ordered Hg0.2Zn0.8S0.8Se0.2 (Imm2, orthorhombic)
functional: HSE06 hybrid DFT
calculated bandgap energy: 2.13 eV

SiSSe (C2/m, monoclinic), pressurized to 3 GPa
functional: RS-DDH
calculated bandgap energy: 3.21 eV

rhombohedral BTO
functional: HSE06 hybrid DFT
calculated bandgap energy: 3.94 eV
experiment: BaTiO3 (perovskite): band gap = 3.2 eV (approximate, undoped)

PtAl6 (C2/m)
functional: BEEF-vdW
calculated bandgap energy: 0.00 eV

BaCu2TiTe3Se (P1, triclinic)
functional: M08-HX
calculated bandgap energy: 3.92 eV

Ba2CuO4 (I4/mmm, tetragonal), at the lattice parameters of Ba2AgO4
functional: PBEsol+DMFT
calculated bandgap energy: 0.00 eV

Mg2La2Pd (I4/mmm, tetragonal), +1.5% biaxial strain parallel to (001)
functional: DFT (PBEsol)
calculated bandgap energy: 0.00 eV

SrZnAsF (P4/nmm, tetragonal)
functional: HSE06 hybrid DFT
calculated bandgap energy: 1.52 eV